Simulation summary

DFT (r2SCAN) gives the point defect Si_{i} in zinc-blende carborundum (net spin 1 μB at charge +3 and 2 μB at charge +2) (remark: the spin is unsure; depends on the cell's size; such values missed their lab check) a relaxation energy in charge state +3, from the equilibrium geometry of charge state +2 of 0.13 eV, a Huang–Rhys factor S for relaxation in charge state +3 from the geometry of charge state +2 of 1.4, an effective phonon energy at charge +3, +3/+2 configuration coordinate of 63 meV, a relaxation energy in charge state +2, from the equilibrium geometry of charge state +3 of 0.12 eV, a Huang–Rhys factor S for relaxation in charge state +2 from the geometry of charge state +3 of 1.4 and an effective phonon energy at charge +2, +3/+2 configuration coordinate of 55 meV.

DD-r2SCAN predicts that the P_{Si}-P_{Si} associate in alpha-quartz silicon(IV) oxide (net spin 0 μB at charge +2 and 1 μB at charge +1) (remark: one charge is never the lowest (negative U); the pair isn't bound at some charges; from an extrapolated curve; such values missed their lab check) has a relaxation energy in charge state +1, from the equilibrium geometry of charge state +2 of 4.31 eV.